Ti at the Σ19 (331)[1-10] symmetric tilt grain boundary in fcc Cu, substituting for Cu, 3.59 solute atoms per nm²
functional: DFT (r2SCAN)
min. Ti-Ti interatomic distance, d_min: 2.53 angstrom
d_min(Ti-Cu): 2.70 angstrom
q_Bader(Ti solute): 1.12 e
Δδn (normal expansion, relative to clean GB): 0.10 angstrom